An O atom (in ClMoO2; bonded to Mo; one of 2 alike) of reacted MoO2Cl2 (split into ClHMoO3 (with OH from the slab, with no bond to the surface) and Cl (on Zn)) on hydroxylated wurtzite ZnO(10-10) with 3.0 terminal OH, 3.0 bridging OH and 3.0 H2O per nm² (surface coverage 0.75 nm⁻²) was studied in r²SCAN+rVV10 (remark: other products may be lower), where its bond length O-Mo equals 1.68 Å and its height above the adsorbate-free surface's top heavy atom equals 3.1 Å.
the gas-phase ion-pair formation e⁻ + MnCp(CO)(CNMe) → Mn(CO)(CNMe)⁺ + Cp⁻ + e⁻ (CNMe: methyl isocyanide) was studied in r²SCAN-D4//ωB97X-D3(BJ) (remark: not checked against measurements; a ground state's spin is unsure), where its thermochemical threshold energy at 0 K equals 7.74 eV.
Ba on Hf's site next to F on O's site in monoclinic HfO2 in P21/c (charge 0, spin 1/2, on the O site with 3 Hf at a mean 2.08 Å, about C1 symmetry, nucleus: O with 1 O at 2.04 Å and 4 Hf at 2.13 to 2.76 Å, with the most spin) was studied in hybrid DFT (HSE06) (remark: this charge is never the stable one), where its net p spin on the atom (in its PAW sphere) equals 0.454 electrons.
Within PBEsol on HSE06 geometries, La replacing Al neighboring C replacing Al in corundum (Al2O3) (charge -2, spin 1/2, about C1 symmetry, nucleus: La with 10 O at 2.13 to 3.09 Å and 1 C at 2.78 Å, part of the defect, 2.78 Å from the atom with the most spin) is found to have a net spin on the atom (in its Voronoi cell) of 0.015 electrons.
Be on Nb's site in Nb2N in P-31m was studied in optB86b-vdW on r²SCAN geometries (remark: not checked against measurements), where its solution energy (against bulk Be and bulk Nb) equals 2.38 eV.
Within RPBE//rev-vdW-DF2, the reaction Ir(C2H4)2(Cp)* → Ir(C2H4)(Cp)* + C2H4* on Ir(211) (remark: an adsorbate's ring lies on the surface, and has nearly left its metal; it probably has a faster way to split; only an estimate, as no saddle converged; further bonds break past the saddle) is found to have an activation barrier from the adsorbed reactant of 0.31 eV.
N replacing O in tetragonal ZrSiO4 in No. 141 (charge +3, spin 1, about C1 symmetry, nucleus: O with 1 Si at 1.62 Å and 2 Zr at 2.16 to 2.27 Å, 2.53 Å from the atom with the most spin) was studied in hybrid DFT (HSE06) (remark: this charge is never the stable one; a lower, rearranged state exists), where its isotropic ¹⁷O hyperfine coupling a equals -8.42 MHz, its axial ¹⁷O hyperfine coupling b (A∥ = a + 2b) equals -4.68 MHz, its quadrupole coupling eQVzz/h of ¹⁷O equals -2.62 MHz, its field-gradient asymmetry η equals 0.73, its net spin on the atom (in its Voronoi cell) equals 0.050 electrons and its net s spin on the atom (in its PAW sphere) equals 0.002 electrons.
N on Si's site next to S on Si's site in diamond cubic Si in Fd-3m (in its lowest form at each charge) was studied in hybrid DFT (HSE06), where its lowest principal value of the elastic dipole (positive if it expands the crystal) (charge +1, Fermi level at the valence band top) equals -21.4 eV, its middle principal value of the elastic dipole (positive if it expands the crystal) (charge +1, Fermi level at the valence band top) equals -21.4 eV and its highest principal value of the elastic dipole (positive if it expands the crystal) (charge +1, Fermi level at the valence band top) equals 4.4 eV.
The etch step (*N)2(*NH)SiF + HF(g) + iPrOH(g) → (*N)2SiF2···*NH2 + CH3(CH(CH3)(OH))(g) (HF adding across the Si-N back bond (to *NH), with iPrOH as the proton's relay) on β-Si3N4(0001) with 6.0 NH2 and 6.0 NH per nm² (1.50 nm² cell) was studied in ωB97M-V//r²SCAN+rVV10 with a CCSD(T) cluster correction (remark: r2SCAN+rVV10 missed its lab check on barriers), where its activation barrier (from the adsorbed state) equals 1.50 eV, its transition-state energy (relative to the separated reactants) equals 0.24 eV, its reverse barrier (from the adsorbed products) equals 0.67 eV and its overall barrier (largest rise from any state to a later one, desorption included) equals 1.54 eV.
Within HSE06 on r²SCAN geometries, an O atom (bonded to 4 In; 2.64 Å from the defect) at interstitial H (charge -1; as H on metal; nearest metals In at 1.8 Å, In at 1.9 Å, In at 3.0 Å, In at 3.1 Å and In at 3.1 Å) in a-In-Ga-O (cation ratio In:Ga = 3:1) (remark: such values missed their lab check; a learned potential made the glass; usually not the lowest form at this charge) is found to have a quadrupole coupling C_Q of ¹⁷O of -2.59 MHz.
*CHC → *C2 + *H over Rh(100) was studied in rev-vdW-DF2 (remark: this method missed its lab check), where its activation barrier from the adsorbed reactant equals 1.50 eV.
Within rev-vdW-DF2//r²SCAN+rVV10, the ligand transfer F* + SnCl4 → Cl* + SnFCl3, which hands Cl to a top Mg atom (originally bonded to 5 F) on MgF2(110) (1.58 nm² cell) (remark: r2SCAN+rVV10 missed its lab check on barriers; a higher saddle may lie on the way; a lower path may exist; the saddle may be that of another motion) is found to have an activation barrier (from the adsorbed state) of 0.67 eV, a transition-state energy (relative to the separated reactants) of -0.29 eV and a reverse barrier (from the adsorbed products) of 0.17 eV.